With r2SCAN, we obtain for the (110) surface of Al5Sc4Mg in P4/mmm (8.9 Å thick) a mean nearest-neighbour distance of 2.903 Å, an extent of the slab's atomic coordinates along the surface normal of 8.086 Å and a separation of the closest pair of atoms of 2.793 Å.

With r2SCAN, we obtain for the (10-10) surface of CuPt2SrSi2 in P-3m1 (7.2 Å thick) a mean nearest-neighbour distance of 2.482 Å, an extent of the slab's atomic coordinates along the surface normal of 5.694 Å and a separation of the closest pair of atoms of 2.254 Å.

With r2SCAN, we obtain for the (010) surface of Bi2La4AsN2 in C2/m (6.2 Å thick) a mean nearest-neighbour distance of 2.497 Å, an extent of the slab's atomic coordinates along the surface normal of 4.570 Å and a separation of the closest pair of atoms of 2.066 Å.

With PBEsol, we obtain for the (100) surface of BiIn in P4/nmm (4.9 Å thick) a mean nearest-neighbour distance of 3.167 Å, an extent of the slab's atomic coordinates along the surface normal of 2.645 Å and a separation of the closest pair of atoms of 3.167 Å.

Calculations on the (110) surface of HfCu2S3 in C2/m (7.2 Å thick) with r2SCAN yield a mean nearest-neighbour distance of 2.266 Å, an extent of the slab's atomic coordinates along the surface normal of 7.276 Å and a separation of the closest pair of atoms of 2.204 Å.

Calculations on the (10-11) surface of CuNi2Ge4 in R-3m (9.8 Å thick) with r2SCAN yield a mean nearest-neighbour distance of 2.377 Å, an extent of the slab's atomic coordinates along the surface normal of 8.357 Å and a separation of the closest pair of atoms of 2.347 Å.

With r2SCAN, we obtain for the (001) surface of Y3Ge2Si2 in C2/m (13.4 Å thick) a mean nearest-neighbour distance of 2.633 Å, an extent of the slab's atomic coordinates along the surface normal of 11.53 Å and a separation of the closest pair of atoms of 2.392 Å.

Calculations on the (110) surface of RhPdZnGa in F-43m (8.5 Å film) with r2SCAN yield a mean nearest-neighbour distance of 2.556 Å, an extent of the slab's atomic coordinates along the surface normal of 6.711 Å and a separation of the closest pair of atoms of 2.507 Å.

With r2SCAN, we obtain for the (100) surface of Pd8MnV2 in C2/m (13.2 Å thick) a mean nearest-neighbour distance of 2.626 Å, an extent of the slab's atomic coordinates along the surface normal of 12.16 Å and a separation of the closest pair of atoms of 2.536 Å.

Calculations on a sheet of CdSn7O8 in Pmm2 (1 layer) with r2SCAN+rVV10 yield a mean nearest-neighbour distance of 2.161 Å, a vertical distance between the top and bottom atoms of 2.523 Å, a lattice parameter a of 4.072 Å and a unit cell dimension b of 14.16 Å.

Calculations on the (100) surface of RhAl8 in I4/mmm (16.8 Å film) with r2SCAN yield a mean nearest-neighbour distance of 2.688 Å, an extent of the slab's atomic coordinates along the surface normal of 15.24 Å and a separation of the closest pair of atoms of 2.621 Å.

With r2SCAN, we obtain for the (010) surface of ordered Mg0.5Cd0.5Te in C2/m (6.3 Å thick) a mean nearest-neighbour distance of 2.916 Å, an extent of the slab's atomic coordinates along the surface normal of 4.291 Å and a separation of the closest pair of atoms of 2.786 Å.

Calculations on a (001) film of ThC (about 8 Å thick, with Y for the outermost Th) with PBEsol yield a mean nearest-neighbour distance of 2.303 Å, a vertical distance between the top and bottom atoms of 4.669 Å and a distance from a substituted site to the nearest host atom in the film of 2.335 Å.

With PBEsol, we obtain for the (10-10) surface of Co3Fe in P-3m1 (4.2 Å thick) a mean nearest-neighbour distance of 2.389 Å, an extent of the slab's atomic coordinates along the surface normal of 3.074 Å and a separation of the closest pair of atoms of 2.383 Å.

Calculations on the (010) surface of Mn2Ag2AlS6 in C2/m (15.2 Å film) with PBEsol yield a mean nearest-neighbour distance of 2.291 Å, an extent of the slab's atomic coordinates along the surface normal of 13.72 Å and a separation of the closest pair of atoms of 2.203 Å.

Calculations on the (10-10) surface of Zn6Se5Te in P31m (18.1 Å thick) with HSE06 yield a mean nearest-neighbour distance of 2.454 Å, an extent of the slab's atomic coordinates along the surface normal of 16.66 Å and a separation of the closest pair of atoms of 2.371 Å.